Crystal  Space group  Case  Theory  Remark  Surface energy [J/m²]
nickel arsenide Ni₂As  Fm-3m  (111) slab, t_film = 9.3 Å  LDA  doubtful: it includes the strain energy of another functional's geometry  1.0